DFT results

- InF (space group Pbcm): r2SCAN+rVV10 layer thickness between outermost nuclei 3.17 Å, layer spacing in the crystal 5.93 Å, shortest contact between layers 3.62 Å
- monoclinic SnLiI₄ (space group C2/m, monoclinic): r2SCAN+rVV10 layer thickness between outermost nuclei 3.57 Å, layer spacing in the crystal 6.90 Å, shortest contact between layers 4.06 Å